DFT results

DFT-r2SCAN predicts that the Σ5 (210)[001] symmetric tilt grain boundary in fcc Rh has a minimum Rh-Rh distance of 2.37 Å.